Task: estimate the r2SCAN meta-GGA result for orthorhombic Ag2BeSiO4 (Pca2_1).
Answer: volume 11.1 Å³/atom